{"formula": "trigonal CdZn₂Te₃", "sg": "No. 157", "xc": "PET-OMat-S (machine-learned potential)", "remark": "without LO-TO splitting", "top optical phonon [cm-1]": 172}
{"formula": "tetragonal ZnZr₃Ti₂", "sg": "No. 123", "xc": "PET-OMat-S (machine-learned potential)", "shear modulus (Hill average) [GPa]": 25.34, "Young's modulus (Hill average) [GPa]": 69.51, "elastic constant C11 [GPa]": 127.1, "elastic constant C12 [GPa]": 57.10, "elastic constant C13 [GPa]": 86.05, "elastic constant C33 [GPa]": 98.75}
{"formula": "orthorhombic TiIn", "sg": "No. 51", "xc": "r²SCAN", "energy of formation [eV/atom]": -0.18}
{"formula": "cubic LiScNiGe", "sg": "No. 216", "xc": "GGA-PBEsol", "remark": "doubtful", "mean electronic relative permittivity": 20.63, "long-wavelength refractive index (mean over directions)": 4.542}
{"formula": "tetragonal Sr₂BaGa", "sg": "No. 99", "xc": "r²SCAN", "density of states within about 0.2 eV of the Fermi level [states/eV per atom]": 0.750, "mean Fermi velocity [10⁵ m/s]": 3.287}
{"formula": "zinc blende GaN", "case": "under +1.5% shear between [110] and [001]", "xc": "GFN1-xTB (tight binding)", "energy relative to the unstrained cell [meV/atom]": 0.637, "shear stress [GPa]": 1.045}
{"formula": "monoclinic SnPbSi₂O₈", "sg": "No. 10", "xc": "BLYP", "volume [Å³/atom]": 11.0}
{"formula": "tetragonal ordered ScZr₀.₅Ti₀.₅Cu₄", "sg": "No. 139", "xc": "HSEsol", "theoretical band gap [eV]": 0.00}
{"formula": "trigonal MgTlBiCl₆", "sg": "No. 149", "case": "+1.2% biaxial strain parallel to (112̄0)", "xc": "HSE", "volume [Å³/atom]": 32.5}
{"formula": "trigonal Ga₆N₂P₃As", "sg": "No. 156", "xc": "r²SCAN", "density of states within about 0.4 eV of the Fermi level [states/eV per atom]": 0.047}
{"formula": "orthorhombic ordered In₀.₅Al₀.₅P₀.₅Sb₀.₅", "sg": "No. 25", "xc": "B3LYP", "theoretical smallest direct gap [eV]": 1.077}
{"formula": "rhombohedral YLuAl₂O₆", "sg": "No. 148", "xc": "LDA", "remark": "doubtful: it includes the strain energy of another functional's geometry", "energy of formation [eV/atom]": -3.56}